Crystal, Symmetry, System, Theory, Calculated Eg [eV]
lithium disulfide (LiS), P6_3/mmc, +3% equibiaxial strain in (0001), vdW-DF3-opt1, 1.25
AlScCl6, -, "two-dimensional crystal, +1.5% equibiaxial in-plane strain", HSE06 hybrid DFT, 5.35
Pb2Sb2S3Po2, P-3m1, -, HISS, 0.49
Sn3MgO4, P4mm, -, HSE06@PBE, 1.74